Computed values

Q: What does r²SCAN+U give for hexagonal neptunium(III) bromide (space group No. 176)?
A: The saturation magnetisation μ_0M_s is 0.38 T.

Task: estimate the r²SCAN+U result for rhombohedral Mg₂MnIrO₆ (space group No. 146).
Answer: saturation magnetisation μ_0M_s 0.23 T and spin polarization at the Fermi level 100 %

Q: What does r2SCAN give for Ti2Co3Al (space group Cmmm)?
A: The saturation magnetisation μ_0M_s is 0.31 T and the spin polarization at the Fermi level is 97 %.

Q: What does r2SCAN give for Ce2NiB10 (space group Pbam)?
A: The saturation magnetisation μ_0M_s is 0.12 T and the spin polarization at the Fermi level is 55 %.

Task: estimate the r²SCAN+U result for PbZnMnF6 (space group P-31c).
Answer: saturation magnetisation μ_0M_s 0.43 T

Q: What does r2SCAN give for rhombohedral Na₄Np₃VS₈ (space group No. 166)?
A: The saturation magnetisation μ_0M_s is 0.26 T and the spin polarization at the Fermi level is 99 %.

Q: What does r2SCAN give for orthorhombic Rh₅Ga₂Sb (space group No. 55)?
A: The saturation magnetisation μ_0M_s is 0.025 T and the spin polarization at the Fermi level is -5 %.

Q: What does r²SCAN+U give for CuTa2O6 (space group Pmmm)?
A: The saturation magnetisation μ_0M_s is 0.055 T.

Q: What does r²SCAN+U give for tetragonal sodium cerium double molybdate (space group No. 82)?
A: The saturation magnetisation μ_0M_s is 0.071 T.

Task: estimate the r²SCAN+rVV10 result for Na3Ac2USe6 (space group C2/m).
Answer: saturation magnetisation μ_0M_s 0.10 T

Task: estimate the r²SCAN+rVV10 result for triclinic ordered K₀.₅Li₀.₅NpCl₄ (space group No. 2).
Answer: saturation magnetisation μ_0M_s 0.27 T

Task: estimate the r2SCAN result for monoclinic NaNb₁₀O₁₈ (space group No. 14).
Answer: saturation magnetisation μ_0M_s 0.033 T

Q: What does r²SCAN+U give for triclinic RbPuO₃(SeO₃) (space group No. 1)?
A: The saturation magnetisation μ_0M_s is 0.066 T.

Q: What does r²SCAN+U give for Li3Ni2Fe2O8 (space group P-1)?
A: The saturation magnetisation μ_0M_s is 0.42 T.

Q: What does r2SCAN give for tetragonal CePd₂Al₂ (space group No. 129)?
A: The saturation magnetisation μ_0M_s is 0.15 T and the spin polarization at the Fermi level is 6 %.

Q: What does r2SCAN give for tetragonal FeNi₆Rh (space group No. 123)?
A: The saturation magnetisation μ_0M_s is 1.13 T and the spin polarization at the Fermi level is -69 %.

Q: What does r²SCAN+rVV10 give for monoclinic CuNiMnTe₃ (space group No. 11)?
A: The saturation magnetisation μ_0M_s is 0.25 T and the spin polarization at the Fermi level is 28 %.

Task: estimate the r2SCAN result for Pu3V2N6 (space group I4/mmm).
Answer: saturation magnetisation μ_0M_s 0.51 T and spin polarization at the Fermi level 51 %

Q: What does r2SCAN give for tetragonal VMnRh₄Ga₂ (space group No. 123)?
A: The saturation magnetisation μ_0M_s is 0.65 T and the spin polarization at the Fermi level is 82 %.

Task: estimate the r²SCAN+U result for orthorhombic CuNiMnO₄ (space group No. 74).
Answer: saturation magnetisation μ_0M_s 0.66 T and spin polarization at the Fermi level 100 %

Q: What does r2SCAN give for orthorhombic europium(II) carbodiimide (space group No. 62)?
A: The saturation magnetisation μ_0M_s is 1.27 T.

Task: estimate the r2SCAN result for cubic Ra₂CaReO₆ (space group No. 225).
Answer: saturation magnetisation μ_0M_s 0.077 T and spin polarization at the Fermi level 99 %

Q: What does r²SCAN+U give for rhombohedral RbNa₂UBr₆ (space group No. 146)?
A: The saturation magnetisation μ_0M_s is 0.099 T.

Q: What does r²SCAN+rVV10 give for triclinic Ag₃Cr(NH₃)₆(CN)₆·2H₂O (space group No. 2)?
A: The saturation magnetisation μ_0M_s is 0.076 T.

Q: What does r2SCAN give for La2Ag2Al3 (space group Cmcm)?
A: The saturation magnetisation μ_0M_s is 0.030 T and the spin polarization at the Fermi level is 20 %.

Task: estimate the r2SCAN result for Ti4VIr3 (space group Pmmm).
Answer: saturation magnetisation μ_0M_s 0.042 T and spin polarization at the Fermi level -23 %

Q: What does r²SCAN+U give for triclinic CoAm₂(SO₄)₂(TeO₃)₂ (space group No. 2)?
A: The saturation magnetisation μ_0M_s is 0.35 T.

Q: What does r2SCAN give for monoclinic PuGeF₇ (space group No. 4)?
A: The saturation magnetisation μ_0M_s is 0.45 T.

Q: What does r²SCAN+rVV10 give for C16H12FeN6S4 (space group P21/c)?
A: The saturation magnetisation μ_0M_s is 0.099 T and the spin polarization at the Fermi level is -80 %.

Q: What does r2SCAN give for cubic UHO (space group No. 216)?
A: The saturation magnetisation μ_0M_s is 0.86 T and the spin polarization at the Fermi level is 100 %.

Q: What does r²SCAN+rVV10 give for monoclinic C₂₀H₁₂CuN₂O₄ (space group No. 15)?
A: The saturation magnetisation μ_0M_s is 0.027 T.

Task: estimate the r2SCAN result for monoclinic Cs₂(PF₆)F₂ (space group No. 12).
Answer: saturation magnetisation μ_0M_s 0.050 T